Calculated properties

According to HSE, WO3 (P4/nmm) (+4.5% shear strain between [001] and [110]) has a softest optical mode frequency at q = 0 (negative if unstable) of -191.6 1/cm.
At the r²SCAN level, Sc3InN4 (Pm-3m) (at 3 GPa) shows a softest optical mode frequency at q = 0 (negative if unstable) of 167.5 1/cm, a direction-averaged lattice contribution to the thermal conductivity at 300 K of 23.17 W/(m·K) and an isotopically pure lattice thermal conductivity κ_pure at 300 K, averaged over x, y and z of 23.20 W/(m·K).
According to PBEsol+D3(BJ), alpha-Sn (Fd-3m) (+1% biaxial strain in the (110) plane) has a softest optical mode frequency at q = 0 (negative if unstable) of 188.8 1/cm.
According to HSE, Ni₂Fe₃ (Immm, No. 71) (remark: doubtful: it relaxed to a cell whose proportions differ from the given one's by over 8%) has a softest optical mode frequency at q = 0 (negative if unstable) of 116.9 1/cm.
At the GGA-PBEsol level, Hf₄Pd (I4/mmm, No. 139) shows a softest optical mode frequency at q = 0 (negative if unstable) of 64.34 1/cm.
According to GGA-PBEsol, Y₃Ru₂Au (P4/mmm, No. 123) (+1.5% uniaxial strain parallel to [100]) has a softest optical mode frequency at q = 0 (negative if unstable) of 58.23 1/cm.
According to PET-OMAD-S (machine-learned potential), VSi (Pnma, No. 62) has a softest optical mode frequency at q = 0 (negative if unstable) of 208.3 1/cm.
According to GGA-PBEsol, Ag₂In₂SeS₃ (C2, No. 5) (+1.5% isotropic strain within the (001) plane) has a softest optical mode frequency at q = 0 (negative if unstable) of 31.52 1/cm.
According to GGA-PBEsol, Sr2GeO4 (I4/mmm) (+1% biaxial strain in the (001) plane) has a softest optical mode frequency at q = 0 (negative if unstable) of 122.9 1/cm, a direction-averaged lattice contribution to the thermal conductivity at 300 K of 7.030 W/(m·K), a 300 K lattice thermal conductivity (LTC) transverse to the c axis of 7.128 W/(m·K), a phonon thermal conductivity along the c-axis at 300 K of 6.836 W/(m·K) and an isotopically pure lattice thermal conductivity κ_pure at 300 K, averaged over x, y and z of 7.061 W/(m·K).
At the HISS level, Ti₆Ga₂O (P3̄m1, No. 164) shows a softest optical mode frequency at q = 0 (negative if unstable) of 151.6 1/cm.
According to r²SCAN, Al₂NP (R3m, No. 160) (-3% isotropic strain within the (0001) plane) has a softest optical mode frequency at q = 0 (negative if unstable) of 158.6 1/cm.
At the GGA-PBEsol level, Cs₂Te₅ (C2/m, No. 12) shows a softest optical mode frequency at q = 0 (negative if unstable) of 42.93 1/cm.
According to MACE-MPA-0 (machine-learned potential), Y₂LuAlO (P4/mmm, No. 123) has a softest optical mode frequency at q = 0 (negative if unstable) of 90.84 1/cm.
At the HSE level, CrFe4Pd (F-43m) shows a softest optical mode frequency at q = 0 (negative if unstable) of -253.9 1/cm.
According to r²SCAN, Ca2BiBr (R-3m) has a softest optical mode frequency at q = 0 (negative if unstable) of 40.11 1/cm.
According to r²SCAN, AgCd₂InSe₄ (I4̄2m, No. 121) has a softest optical mode frequency at q = 0 (negative if unstable) of 33.58 1/cm, a direction-averaged lattice contribution to the thermal conductivity at 300 K of 2.244 W/(m·K), a 300 K lattice thermal conductivity (LTC) transverse to the c axis of 2.176 W/(m·K), a phonon thermal conductivity along the c-axis at 300 K of 2.382 W/(m·K) and an isotopically pure lattice thermal conductivity κ_pure at 300 K, averaged over x, y and z of 2.255 W/(m·K).